Ga-Zn-O in the amorphous phase (Ga:Zn at. ratio 2:1), Ga atom (bonded to 4 O; 3.41 Å from the defect) at an O vacancy holding two H (charge +2; as one H on metal and a hydroxyl; the missing O was bonded to 2 Ga and 2 Zn; nearest metals Ga at 1.9 Å, Zn at 1.9 Å, Ga at 2.4 Å, Zn at 2.5 Å and Zn at 3.3 Å) by DFT-r2SCAN (remark: not checked against measurements; a learned potential made the glass; without the cell's charged background, about 0.2 eV higher per unit of positive charge; with the core hole its sign may differ) => initial-state Ga 1s core-level binding energy shift relative to the Ga average in the defect-free film -0.12 eV, initial-state ΔBE(Ga 1s) vs. the same atom without the defect 0.11 eV
In-Ga-O in the amorphous phase (In:Ga at. ratio 1:5), Ga atom (with a share of the trapped electrons; neighbours O at 1.91, 1.91 and 1.94 Å; nearest metal Ga at 2.49 Å; 2.48 Å from the defect) at an O vacancy holding one H (charge -1; as H on metal; the missing O was bonded to 3 Ga; nearest metals Ga at 1.6 Å, Ga at 1.8 Å, Ga at 2.5 Å, Ga at 3.4 Å and Ga at 3.6 Å) by DFT-r2SCAN (remark: not checked against measurements; a learned potential made the glass; metals trap two of the electrons, and in HSE06 such forms are almost never as stable as charge +1; without the cell's charged background, about 0.2 eV higher per unit of positive charge; with the core hole its sign may differ) => initial-state Ga 1s core-level binding energy shift relative to the Ga average in the defect-free film -0.21 eV, initial-state ΔBE(Ga 1s) vs. the same atom without the defect -0.24 eV
amorphous Ga2O3 (a-Ga2O3), Ga atom (bonded to 5 O; to 4 O without the defect; 2.63 Å from the defect) at interstitial H (charge -1; as H on metal; nearest metals Ga at 1.7 Å, Ga at 1.8 Å, Ga at 2.6 Å, Ga at 2.9 Å and Ga at 3.2 Å) by DFT-r2SCAN (remark: not checked against measurements; a learned potential made the glass; usually not the lowest form at this charge; without the cell's charged background, about 0.2 eV higher per unit of positive charge; with the core hole its sign may differ) => initial-state Ga 1s core-level binding energy shift relative to the Ga average in the defect-free film -0.60 eV, initial-state ΔBE(Ga 1s) vs. the same atom without the defect -0.58 eV
In-Ga-O in the amorphous phase (In:Ga at. ratio 1:2), Ga atom (bonded to 4 O; 1.89 Å from the defect) at an O vacancy (charge +2; the missing O was bonded to 3 Ga; nearest metals Ga at 1.9 Å, Ga at 2.1 Å, Ga at 2.4 Å, Ga at 3.1 Å and In at 3.3 Å) by DFT-r2SCAN (remark: not checked against measurements; a learned potential made the glass; without the cell's charged background, about 0.2 eV higher per unit of positive charge; with the core hole its sign may differ) => initial-state Ga 1s core-level binding energy shift relative to the Ga average in the defect-free film 0.41 eV, initial-state ΔBE(Ga 1s) vs. the same atom without the defect 0.23 eV
Ga-Zn-O in the amorphous phase (Ga:Zn at. ratio 1:1), Ga atom (bonded to 4 O; 2.71 Å from the defect) at interstitial H (charge +1; as a hydroxyl; nearest metals Zn at 2.4 Å, Zn at 2.4 Å, Zn at 2.6 Å, Ga at 2.7 Å and Zn at 2.7 Å) by DFT-r2SCAN (remark: not checked against measurements; a learned potential made the glass; includes a lasting rearrangement of the glass; without the cell's charged background, about 0.2 eV higher per unit of positive charge; with the core hole its sign may differ) => initial-state Ga 1s core-level binding energy shift relative to the Ga average in the defect-free film 0.14 eV, initial-state ΔBE(Ga 1s) vs. the same atom without the defect 0.08 eV
a-InGaZnO (In:Ga:Zn = 1:2:1), Ga atom (bonded to 4 O; 3.42 Å from the defect) at an O vacancy with two H 2.2 and 4.7 Å away (charge +2; as one H on metal and a hydroxyl; the missing O was bonded to 2 In, 1 Ga and 1 Zn; the metals nearest to the vacant site are Zn at 2.0 Å, Ga at 2.1 Å, In at 2.5 Å, In at 2.9 Å and Ga at 3.2 Å) by DFT-r2SCAN (remark: not checked against measurements; a learned potential made the glass; without the cell's charged background, about 0.2 eV higher per unit of positive charge; with the core hole its sign may differ) => initial-state Ga 1s core-level binding energy shift relative to the Ga average in the defect-free film 0.19 eV, initial-state ΔBE(Ga 1s) vs. the same atom without the defect 0.00 eV
Ga-Zn-O in the amorphous phase (Ga:Zn at. ratio 5:1), Ga atom (neighbours O at 1.80, 1.86 and 1.91 Å; H at 1.66 Å; nearest metal Ga at 2.95 Å; 1.6 Å from the defect) at an O vacancy holding one H (charge +1; as H on metal; the missing O was bonded to 3 Ga; nearest metals Ga at 1.6 Å, Ga at 1.9 Å, Ga at 3.0 Å, Ga at 3.2 Å and Ga at 3.6 Å) by DFT-r2SCAN (remark: not checked against measurements; a learned potential made the glass; includes a lasting rearrangement of the glass; without the cell's charged background, about 0.2 eV higher per unit of positive charge; with the core hole its sign may differ) => initial-state Ga 1s core-level binding energy shift relative to the Ga average in the defect-free film 0.73 eV, initial-state ΔBE(Ga 1s) vs. the same atom without the defect 0.52 eV